First-principles data

crystal; space group; case; functional; theoretical E_g (direct) [eV]
YInN2; I-42d, #122; lattice fixed to that of YGaN2; HSE06; 3.374